{"formula": "bare Cu2O (111) substrate", "case": "Cl atom (in Cl4Si2; bonded to Si, and to Cu of the surface) of reacted Si2Cl6 (split into Cl4Si2 (on Cu and O) and 2 × Cl (on Cu)), adsorbed at an areal density of 0.81/nm²", "xc": "HSE06 ΔSCF on r2SCAN+rVV10 geometries", "remark": "its lab check passed, but had no case like this; another termination may be more stable; the surface is metastable, as it has a lower form; other products may be lower", "binding energy Eb of the chlorine 2p3/2 level with respect to the vacuum level of the surface without adsorbates (calibrated to one measured line) [eV]": 205.08}
{"formula": "(101) surface of α-cristobalite SiO2 with 4.9 Q³ silanols per nm²", "case": "reaction Mg-O-H* + InMe3 → Mg-O-InMe2* + CH4 (next cycle's ligand exchange; following O-H* + MgCp2 → O-Mg(C5H5)* + CpH and then O-Mg(C5H5)* + H2O → O-Mg(OH)* + CpH; the grafted Mg is bonded to two O and one OH of the surface), 1.63 nm² supercell", "xc": "r2SCAN+rVV10", "remark": "the reference surface relaxed to a lower form; the starting fragment isn't quite the equation's", "zero-point correction to the barrier height measured from the adsorbed reactants [eV]": -0.12, "zero-point energy of the transition state relative to that of the isolated reactants [eV]": -0.06, "ΔE_ZPE for reactant adsorption before reaction [eV]": 0.06, "zero-point vibrational energy (ZPVE) correction to the energy of reaction, from separated reactants to separated products [eV]": 0.02}
{"formula": "AlOs", "sg": "Pm-3m, No. 221", "case": "tin diffusion via vacancies, occupying the Os lattice site, associated with a missing Os atom", "xc": "DFT-r2SCAN", "Bader charge of Sn in the lowest-energy configuration [e]": -0.42, "magnetic moment of Sn in the lowest-energy state [μ_B]": 0, "ground-state relaxation volume [Å3]": 7.4, "nearest tin-aluminum separation in the lowest-energy state [Å]": 2.73, "nearest tin-osmium separation in the lowest-energy state [Å]": 2.85}
{"formula": "isolated Nb adatom on the clean, W-terminated WC(0001) surface", "case": "adsorbed without reacting with the surface", "xc": "DFT-PBEsol", "remark": "the same calculation in r2SCAN+rVV10 missed its lab check; the program warned about an electronic state", "Eb = E_slab + E_atom − E_slab+atom [eV]": 6.48}
{"formula": "MgO", "case": "Cr_{Mg} center, M_tot = 2 μ_B at q = +2, M_tot = 3 μ_B at q = +1", "xc": "DD-r2SCAN", "remark": "such values missed their lab check", "PL band width W(0 K) for electron capture by the +2 state [eV]": 0.77}
{"formula": "COOH adsorbed on Ru(0001) precovered with 1.3 dmpd per nm²", "case": "1.59 nm² cell, dmpd: 2,4-dimethylpentadienyl", "xc": "optB88-vdW//rev-vdW-DF2", "remark": "the same calculation in rev-vdW-DF2 missed its lab check on clean surfaces", "E_form (ref. H2O(g), CH4(g), H2(g)) [eV]": 0.91}
{"formula": "wurtzite AlN", "sg": "P63mc", "case": "Ca on Al's site next to Ge on Al's site, charge -1, spin 1/2, about C1 symmetry, nucleus: N with 3 Al at 1.86 to 1.87 Å and 1 Ge at 1.97 Å, 1.97 Å from the atom with the most spin", "xc": "DFT-HSE06", "remark": "this charge is never the stable one", "p-projected spin magnetization within the atom's PAW sphere [electrons]": 0.092}
{"formula": "hydroxylated monoclinic HfO2(001), with 7.6 bridging OH per nm²", "case": "reaction O-H* + (O)2GaMe* → (O)3Ga* + CH4 (later ligand exchange; following O-H* + GaMe3 → O-GaMe2* + CH4 and then O-H* + O-GaMe2* → (O)2GaMe* + CH4; the grafted Ga is bonded to three O of the surface), 1.06 nm² cell", "xc": "r2SCAN+rVV10", "remark": "may be largely strain", "zero-point correction to the reaction energy to the separated products [eV]": -0.05}
{"formula": "hydroxylated alpha-Al2O3 (0001) carrying 15.3 × 10¹⁴ bridging OH/cm²", "case": "band of the O-H stretch of weakly hydrogen-bonded OH bonded to two Al (one mode per cell) at the reacting site after the step O-SiMe3* + TiCl4 → O-TiCl3* + SiMe3Cl (earlier: SiMe3(NMe2) binds at O-H and loses NMe2 as HNMe2), cell area 1.4 nm²", "xc": "DFT-PBEsol", "remark": "such values missed their lab check in r2SCAN+rVV10; the product may have lower forms", "harmonic vibrational frequency [cm^-1]": 3437}
{"formula": "LaAlO3 glass", "case": "reaction Al-O + HCl → Al-Cl + H-O of one molecule with one Al-O bond, at one 1.74 Å bond picked for a low transition state and for a low product, with the attacked Al bonded to 4 O, and the leaving O to 2 Al and 1 La at angles of 121° and 143° to the bond", "xc": "r2SCAN on r2SCAN+rVV10 geometries", "remark": "the same calculation in r2SCAN+rVV10 missed its lab check on reaction energies; a learned potential made the glass; other bonds change too; the search is unsure in glasses with a metal; the molecule splits at another bond first; the attacked bond doesn't fully break", "reaction energy ΔE referenced to the isolated molecule and the bare glass, negative if favorable [eV]": -1.14}
{"formula": "amorphous In-Ga-Zn oxide (In:Ga:Zn = 5:1:3)", "case": "O atom (bonded to 2 In and 1 Ga; 3.36 Å from the defect) at an O vacancy (charge 0; the missing O was bonded to 3 In and 1 Zn; nearest metals Zn at 1.7 Å, In at 2.0 Å, In at 2.2 Å, In at 2.8 Å and Zn at 3.0 Å)", "xc": "DFT-r2SCAN", "remark": "not checked against measurements; a learned potential made the glass; it may ionize in a larger cell; with the core hole its sign may differ", "O 1s BE shift (initial state only) vs. mean O BE of the defect-free film [eV]": -0.10, "O 1s binding energy shift in the initial-state approximation, relative to the same atom without the defect [eV]": -0.21}
{"formula": "O vacancy decorated with 2 H atoms in the interfacial region of GeO2 on Ge(001)", "case": "distance from interface 1 into the amorphous GeO2: 0.4 Å", "xc": "DFT-HSE06", "remark": "one site in one model; this method missed its lab check", "isotropic 73Ge hyperfine splitting constant of the atom bearing the most spin density, in the +1 charge state [MHz]": -171.8}
{"formula": "I-covered Rh(111) at a coverage of 8.0 I atoms/nm², starting from the clean surface", "case": "removal of one surface atom as RhI3(g), 0.75 nm² surface cell", "xc": "rev-vdW-DF2//r2SCAN+rVV10", "remark": "not checked against measurements; an upper bound; r2SCAN+rVV10's magnetism here may be an artefact", "energy cost of removal at the easiest site found, with any ligands abstracted from the surface [eV]": 4.22}
{"formula": "In-Ga-Zn oxide (amorphous, 2:3:1 metal atomic ratio)", "case": "O atom (bonded to 1 In and 3 Ga at 1.88 to 2.55 Å), pristine, quenched model 3", "xc": "LAK on r2SCAN geometries", "remark": "such values missed their lab check; a learned potential made the glass", "¹⁷O QCC (C_Q) [MHz]": 4.41}
{"formula": "a-Sn-Zn-O (Sn:Zn = 2:1) containing an H_i defect", "case": "over 12 sampled electron-trap-capable sites, EC − EF = 0 eV", "xc": "HISS", "remark": "a learned potential made the glass; not checked against measurements", "percentage of sites whose stable charge state is +1 [%]": 83, "percentage of sites whose stable charge state is -1 [%]": 17}
{"formula": "the reaction Ni(tmeda)Cl2* → NiCl2* + tmeda* on Ni/Si-terminated NiSi(111) precovered with 5.2 Cl per nm²", "case": "1.54 nm² cell, tmeda: tetramethylethylenediamine", "xc": "rev-vdW-DF2", "remark": "this method missed its lab check on clean surfaces' barriers; the layer rearranges into a higher form than its reference, and a lower one may exist; the search may have missed a lower arrangement of the layer; the path may rise further; only an estimate, as no saddle converged", "activation energy (Ea) relative to the adsorbed reactant state [eV]": 0.13}
{"formula": "amorphous Ga-Zn oxide (Ga:Zn = 5:1)", "case": "O atom (bonded to 3 Ga at 1.85 to 1.90 Å) (the lower in coupling of 2 such), defect-free, quenched sample 3", "xc": "r2SCAN with semicore states", "remark": "such values missed their lab check; a learned potential made the glass", "¹⁷O QCC (C_Q) [MHz]": 5.06}
{"formula": "GaN(0001) with 75 % Cl coverage relative to top-layer Ga", "case": "ligand transfer Cl* + Zn(C2H5)2 → C2H5* + ZnCl(C2H5), which hands C2H5 to a top Ga atom (originally bonded to 3 N and 2 Cl), 1.05 nm² surface cell", "xc": "HSE06-D3(BJ)//r2SCAN+rVV10", "remark": "not checked against measurements; other bonds change too; the polar slab has an unscreened field", "reaction energy at infinite separation of both reactants and products [eV]": -0.41, "product desorption energy [eV]": 0.48}
{"formula": "diamond cubic Si", "sg": "Fd-3m", "case": "Sn on Si's site next to interstitial Cr, charge +1, spin 5/2, about C2v symmetry, nucleus: Si with 4 Si at 2.34 to 2.36 Å, 4.54 Å from the atom with the most spin, mean of 4 alike", "xc": "DD-PBE0 on HSE06 geometries", "Voronoi atomic spin population ρ [electrons]": 0.011}
{"formula": "SiOCN (amorphous, 11 at% H, model formula Si40O40N18C10H14)", "case": "reaction Si-C + CH3OH → Si-OCH3 + H-C of one molecule with one Si-C bond, Si–C scission at a site chosen as representative, 1.86 Å bond, target Si bound to 2 O, 1 N and 1 C, leaving-group C to 2 H and 2 Si at 109°, 110° and 112° to the cleaved bond", "xc": "r2SCAN+rVV10", "remark": "this method missed its lab check on reaction energies; the glass is a bond-switching model; other bonds change too", "Gibbs energy of reaction ΔrG (25 °C, all partial pressures 1 bar) [eV]": 2.04, "Gibbs energy of reaction ΔrG (400 °C, all partial pressures 1 bar) [eV]": 2.78, "Gibbs energy of reaction ΔrG (900 °C, all partial pressures 1 bar) [eV]": 3.73}
{"formula": "4H-CSi", "sg": "P6_3mc, No. 186", "case": "Pt_{Si} center, 4H polytype, charge -1, spin 3/2, on the hexagonal site of Si, about C3v symmetry, nucleus: C with 3 Si at 1.84 Å and 1 Pt at 2.09 Å, 2.09 Å from the atom with the most spin", "xc": "DFT-HSE06", "A(¹³C) principal value (smallest in magnitude) [MHz]": 6.98, "principal ¹³C hyperfine coupling constant of intermediate magnitude [MHz]": 6.98, "¹³C hyperfine principal value Azz (largest in magnitude) [MHz]": 25.4, "part of the ¹³C hyperfine constant a_iso due to core-electron spin polarization [MHz]": -8.01}
{"formula": "NW", "sg": "Pm-3m, No. 221", "case": "interstitial oxygen (O_{i}) diffusion, lowest-energy state has O occupying a N site with that N displaced, O2 partial pressure 1 bar, assuming dilute solution and no compound", "xc": "PBEsol + harmonic transition-state theory on rescaled r2SCAN geometries and vibrations", "remark": "not checked against measurements; the lowest interstitial has a host atom off its site, which may take a high barrier to reach; in the undisturbed crystal it would dissolve less, bind to vacancies much more strongly and perhaps move faster; one hop wasn't confirmed by a DFT saddle, so a barrier may be higher; a lower path may have been missed; reaching this path from the most stable site may cost more; beyond the dilute limit, so only a formal value", "log₁₀[Φ/(atoms m⁻¹ s⁻¹)] at 100 °C": -31.4, "log₁₀[Φ/(atoms m⁻¹ s⁻¹)] at 400 °C": -9.5, "log₁₀[Φ/(atoms m⁻¹ s⁻¹)] at 800 °C": 0.7}
{"formula": "the aqueous cleavage of the Si-O bond of SiH3-OH by water (helped by H3PO4)", "case": "3 further explicit waters, etchant at 1 mol/L, associative path", "xc": "PBE0-D3(BJ)/SMD//B3LYP-D4", "remark": "this method missed its lab check", "ΔGRC relative to isolated reactants (T = 25 °C) [kJ mol⁻¹]": 10.7, "Gibbs free energy change for forming the intermediate adduct from the separated reactants at 25 °C [kJ mol⁻¹]": 53.5, "G(product complex) − G(separated reactants) at 25 °C [kJ mol⁻¹]": 13.7}
{"formula": "the reaction CH2* → CH* + H* on Al-terminated Ni2Al3(10-11)", "xc": "harmonic transition-state theory on r2SCAN+rVV10//rev-vdW-DF2", "remark": "the same calculation in rev-vdW-DF2 missed its lab check on barriers", "base-10 logarithm of the forward reaction rate constant in s⁻¹ at 200 °C": 2.0, "base-10 logarithm of the forward reaction rate constant in s⁻¹ at 300 °C": 4.0, "base-10 logarithm of the forward reaction rate constant in s⁻¹ at 400 °C": 5.4, "log10 of the reverse rate constant in s⁻¹ at 300 °C, per site at unit coverages": -3.9}